First-principles data

transition-state theory on r²SCAN+rVV10 gives the reaction O-H* + Hf(OiPr)4 → O-Hf(OiPr)3* + iPrOH (Hf(OiPr)4 = tetraisopropoxohafnium) at a full inhibitor layer of acetic acid (bound by AcOH + OH* → C2H3O2* + H2O; 3.4 per nm²) on non-crystalline SiO<sub>2</sub> with 4.1 surface OH groups per square nanometer (at a gas pressure of 10 Pa, in a 1.45 nm² simulation cell) (remark: not checked against measurements; from a constrained structure, not a true saddle; one patch of a glass that a learned potential made; the slab has a lower form; the true top may be higher; with estimated vibrations) an Arrhenius activation energy E<sub>a</sub> with the adsorbed state as initial state, T = 250 °C of 0.86 eV, a base-10 logarithm of the Arrhenius A factor for reaction from the adsorbed precursor state in s⁻¹ at 250 °C of 14.0, a log10 of the first-order rate constant for reaction of the adsorbed species, in s⁻¹, at 250 °C of 5.8, a log10 of the backward rate constant (s⁻¹) at 250 °C of 8.9 and a log10 of the probability of reaction per gas-surface collision at 250 °C of -2.1.

transition-state theory on rev-vdW-DF2//r²SCAN+rVV10 gives the reaction O-H* + Hf(OiPr)4 → O-Hf(OiPr)3* + iPrOH (Hf(OiPr)4 = tetraisopropoxohafnium) on β-Si<sub>3</sub>N<sub>4</sub>(0001) slab carrying 6.0 OH and 6.0 NH surface groups per nm² (at a gas pressure of 10 Pa, in a 1.50 nm² simulation cell) (remark: this method missed its lab check on sticking probabilities; the slab has a lower form) an Arrhenius activation energy E<sub>a</sub> with the adsorbed state as initial state, T = 250 °C of 0.30 eV, a log10 of the first-order rate constant for reaction of the adsorbed species, in s⁻¹, at 250 °C of 9.8, a log10 of the backward rate constant (s⁻¹) at 250 °C of 10.8 and a log10 of the probability of reaction per gas-surface collision at 250 °C of 0.0.

transition-state theory on optB88-vdW//r²SCAN+rVV10 predicts that the reaction Mo(PhEt)2 → C16H19Mo* + H* (by C-H scission; Mo(PhEt)2 = bis(ethylbenzene)molybdenum) at a full inhibitor layer of butylphosphonic acid (bound by BuPO3H2 → PC4H10O3* + ½ H2; 5.4 per nm²), less one molecule per cell, on bare W(110) slab (at a gas pressure of 10 Pa, in a 1.48 nm² simulation cell) (remark: not checked against measurements; an unconfirmed saddle; the reference layer relaxed to a lower form; with estimated vibrations) has an Arrhenius activation energy E<sub>a</sub> with the adsorbed state as initial state, T = 250 °C of 2.09 eV, a log10 of the first-order rate constant for reaction of the adsorbed species, in s⁻¹, at 250 °C of -8.5, a log10 of the backward rate constant (s⁻¹) at 250 °C of 9.3 and a log10 of the probability of reaction per gas-surface collision at 250 °C of -20.0.

transition-state theory on optB88-vdW//r²SCAN+rVV10 predicts that the reaction O-H* + MoO2Cl2 → O-MoO2Cl* + HCl at a full inhibitor layer of butylamine (bound by BuNH2 + OH* → C4H10N* + H2O; 3.6 per nm²), less one molecule per cell, on non-crystalline Al<sub>2</sub>O<sub>3</sub> with 7.2 surface OH groups per square nanometer (at a gas pressure of 10 Pa, in a 1.11 nm² simulation cell) (remark: not checked against measurements; an unconfirmed saddle; one patch of a glass that a learned potential made; the slab has a lower form; with estimated vibrations) has an Arrhenius activation energy E<sub>a</sub> with the adsorbed state as initial state, T = 400 °C of 0.70 eV, a log10 of the first-order rate constant for reaction of the adsorbed species, in s⁻¹, at 400 °C of 8.0, a log10 of the backward rate constant (s⁻¹) at 400 °C of 8.9 and a log10 of the probability of reaction per gas-surface collision at 400 °C of -0.8.

transition-state theory on optB88-vdW//r²SCAN+rVV10 gives the reaction Ru(EtCp)2 → C14H17Ru* + H* (by C-H scission; Ru(EtCp)2 = bis(ethylcyclopentadienyl)ruthenium) at a full inhibitor layer of 1,3-dimethylimidazol-2-ylidene (bound by IMe → C5H7N2* + ½ H2; 3.8 per nm²), less one molecule per cell, on bare Ru(0001) slab (at a gas pressure of 10 Pa, in a 1.57 nm² simulation cell) (remark: not checked against measurements; with estimated vibrations) an Arrhenius activation energy E<sub>a</sub> with the adsorbed state as initial state, T = 250 °C of 1.01 eV, a log10 of the first-order rate constant for reaction of the adsorbed species, in s⁻¹, at 250 °C of 3.1, a log10 of the backward rate constant (s⁻¹) at 250 °C of 8.1 and a log10 of the probability of reaction per gas-surface collision at 250 °C of -4.7.